DFT results

diamond cubic silicon (#227), substitutional Br dopant, charge +1, no free-carrier scattering, 1e20 defects/cm³
functional: HSE06 (partly with r2SCAN force constants) + T-matrix and Boltzmann transport
remark: the same calculation in r2SCAN missed its lab check on dopants that give free carriers; rough, as its electronic state depends on the k-points
lattice thermal conductivity reduction at 300 K: 63 %
defect contribution to the thermal resistivity at 300 K: 9.9 m K/kW